Simulation summary

compound	case	theory	remark	mean net atomic charge (Bader) of added Cl with 1 Zr neighbors [e]	⟨d(Cl–Zr)⟩ for added Cl bonded to 1 Zr [angstrom]
rearranged bare monoclinic ZrO2(001) after adsorption of 8.4 HCl/nm²	in-plane supercell area: 1.07 nm2	r2SCAN+rVV10	a rebuilt layer, which a real surface needn't reach	-0.65	2.465